First-principles data

Crystal & Symmetry & Case & Theory & Remark & Result \\
\hline
Nb$_6$GeSb & Pm$\bar{3}$ & (321) surface & r2SCAN meta-GGA & - & surface energy γ 2.1 J/m2 \\
CuAlSeS & I2$_1$2$_1$2$_1$ & - & HSE06+D3 & - & theoretical energy gap 2.8 eV \\
Y$_3$CBi & Pm$\bar{3}$m & - & r2SCAN meta-GGA & - & calculated density 6.82 g/cm³; energy above the lowest-energy combination of other phases 22 meV/atom; cohesive energy per atom 5.14 eV atom⁻¹; density of states at the Fermi energy 0.58 per eV per atom \\
Co$_3$Ge$_4$ & C2/m & - & r2SCAN meta-GGA & - & net spin moment 0.0 μB per atom \\
orthorhombic CrVO4 & Cmcm & element: O, face: (0 1 0) & r2SCAN+U & - & formation energy of a surface O vacancy 3.10 eV \\
Fe2Pt3Al & Cmmm & neutral Fe vacancy, Fe-rich & r2SCAN meta-GGA & - & formation enthalpy 0.8 eV \\
TiTaSi & Fmmm & (111) surface & RPBE & on (111), with the saddle 0.43 eV below the gas & E$_a$(H$_2$O(g) dissociative adsorption, RPBE) 0.00 eV \\
CaLa$_2$Cu$_2$Pb$_2$As$_4$ & P$\bar{3}$m1 & (0001) surface, slab: large & RPBE & - & E$_{ads}$(O) from RPBE 0.205 eV; OOH adsorption energy (RPBE) 2.97 eV; difference in adsorption energy (O minus OOH) calculated with the RPBE functional -2.77 eV \\
Ga$_2$SiS & I$\bar{4}$2d & - & the study of doping limits (r2SCAN+rVV10, against HSE06's band edges) & - & depth of the n-type pinning level below the bottom of the conduction band 0.55 eV; p-type Fermi-level pinning energy above the valence-band maximum 0.46 eV; larger of the doping-limit offsets E$_C$ − E$_{lim}$(n) and E$_{lim}$(p) − E$_V$ 0.55 eV \\
scandium aluminate perovskite & Pnma & - & derived from HSE06, and from the study of doping limits (r2SCAN, against HSE06's band edges) & - & width of the Fermi-level window between the doping limits 4.72 eV \\
Ca3Mn2O7 & Cmc21 & - & r2SCAN+U & - & free energy of adsorption ΔG$_{ads}$ of OH 0.94 eV; O₂ evolution overvoltage 0.90 V; ΔG_O* − ΔG_OH* 2.13 eV; absolute deviation of ΔG_O − ΔG_OH from 1.6 eV 0.53 eV \\
RuNbO$_4$ & C2/m & ISPIN = 1 & r2SCAN meta-GGA & - & formation energy per atom -2.0 eV atom⁻¹ \\
Ga$_8$TiGe$_3$Br$_{32}$ & C2/m & - & rev-vdW-DF2 & - & formation energy per atom -0.8 eV atom⁻¹ \\
LaGeSbO$_6$ & P312 & - & r2SCAN meta-GGA & - & calculated density 5.97 g/cm³; energy above the lowest-energy combination of other phases -37 meV/atom; cohesive energy per atom 5.41 eV atom⁻¹ \\
CdInPS & R3m & Ni incorporated on the In sublattice & the study of a defect (r2SCAN+rVV10, against HSE06's band edges) & - & energy of formation of the defect with the Fermi energy at the gap centre, in the growth limit that favours it 2.15 eV \\
CuMg2InS4 & I-42m & - & derived from HSE06, and from the study of doping limits (r2SCAN+rVV10, against HSE06's band edges) & - & width of the Fermi-level window between the doping limits 1.01 eV \\
bismuth selenite (Bi$_2$(SeO$_3$)$_3$) & P2$_1$/c & - & HSE06 hybrid DFT & - & theoretical min. direct gap 4.87 eV; theoretical E$_g$ (with SOC) 3.99 eV \\
CuMgInTe$_3$ & I$\bar{4}$2d & - & HSE06 hybrid DFT & - & net spin moment 0.0 μB per atom \\
gallium vanadate (GaVO$_4$) & I$\bar{4}$ & - & a fit to the RPA's screening (on r2SCAN's bands) & - & inverse screening radius 1.17 Å⁻¹ \\
FeRh5Al4 & P4/mmm & - & r2SCAN meta-GGA & - & largest local moment 3.42 Bohr magnetons; net magnetization 0.38 T; spin polarization ratio at the Fermi energy (absolute value) 28 %; ferromagnetic stabilization energy relative to the lowest competing magnetic order 5 meV per magnetic atom \\
Ag$_2$MgGeTe$_4$ & I$\bar{4}$2m & - & derived from HSE06, and from the study of doping limits (r2SCAN, against HSE06's band edges) & - & width of the Fermi-level window between the doping limits 0.40 eV \\
Sc$_2$Mo$_3$Ge$_4$ & Pnma & - & r2SCAN meta-GGA & - & atomic volume 16 Å3/atom \\
Al$_{54}$PN$_{53}$ & R3 & - & r2SCAN meta-GGA & - & calculated density 3.25 g/cm³; energy above the lowest-energy combination of other phases 25 meV/atom; cohesive energy per atom 5.77 eV atom⁻¹ \\
SrW$_{31}$ & Fm$\bar{3}$m & - & r2SCAN meta-GGA & - & K$_0$ 288 GPa \\
Ni$_2$HfSb & P6$_3$/mmc & - & r2SCAN meta-GGA & - & formation energy per atom -0.5 eV atom⁻¹ \\
Al$_2$TeSe$_2$ & Cc & - & r2SCAN meta-GGA & - & calculated density 4.09 g/cm³; energy above the lowest-energy combination of other phases 54 meV/atom; cohesive energy per atom 3.73 eV atom⁻¹ \\
Tm$_3$CdN & Pm$\bar{3}$m & neutral vacant N site, in the nitrogen-rich limit & r2SCAN meta-GGA & - & formation enthalpy 4.8 eV \\
CaPd4As2 & P42/mnm & - & r2SCAN meta-GGA & - & elastic shear modulus 39 GPa; elastic modulus 106 GPa \\
Sc$_3$Zr$_5$N$_8$ & R$\bar{3}$m & (01$\bar{1}$2) surface & r2SCAN meta-GGA & - & surface energy γ 1.5 J/m2 \\
Nb3V2Ge3 & P63/mcm & - & r2SCAN meta-GGA & - & atomic volume 15 Å3/atom \\
CuAl$_{35}$As$_{36}$ & P$\bar{3}$m1 & - & DFT (PBEsol) & - & elastic shear modulus 36 GPa; elastic modulus 95 GPa \\
CrI$_2$Cl & C2/m & (001) surface & r2SCAN+rVV10 & - & surface energy γ 0.1 J/m2 \\